First-principles data

Hf2Ti4Au3C3 in C2/c
functional: r2SCAN
DOS at the Fermi level (SOC included): 0.56 per eV per atom

GdRhI in P-3m1
functional: r2SCAN+rVV10
DOS at the Fermi level (SOC included): 0.11 per eV per atom

orthorhombic YAg$_{6}$Sn$_{6}$ in Immm
functional: r2SCAN
DOS at the Fermi level (SOC included): 0.30 per eV per atom

rhombohedral ordered Hf$_{0.25}$Zr$_{0.75}$V$_{2}$ in R3m
functional: r2SCAN
DOS at the Fermi level (SOC included): 1.46 per eV per atom
cohesive energy including spin-orbit coupling: 4.93 eV atom⁻¹

orthorhombic PdPt$_{14}$Sb in Cmmm
functional: r2SCAN
DOS at the Fermi level (SOC included): 1.01 per eV per atom

tetragonal NiIrAs in P4/nmm
functional: r2SCAN
DOS at the Fermi level (SOC included): 0.12 per eV per atom

cubic Mg$_{6}$Sb$_{2}$N in Fm$\bar{3}$m
functional: r2SCAN
DOS at the Fermi level (SOC included): 0.49 per eV per atom

Ag4HgCl7 in P-1
functional: r2SCAN+rVV10
DOS at the Fermi level (SOC included): 0.37 per eV per atom

Zr8Sn2Sb in C2/m
functional: r2SCAN
DOS at the Fermi level (SOC included): 0.90 per eV per atom

tetragonal La$_{2}$Au$_{3}$GaAl$_{4}$ in P$\bar{4}$m2
functional: r2SCAN
DOS at the Fermi level (SOC included): 0.38 per eV per atom

tetragonal ScPt$_{12}$Sn$_{3}$ in P4/mmm
functional: r2SCAN
DOS at the Fermi level (SOC included): 0.42 per eV per atom

hexagonal Y$_{3}$IrAu$_{2}$Zn$_{3}$ in P$\bar{6}$2m
functional: r2SCAN
DOS at the Fermi level (SOC included): 0.75 per eV per atom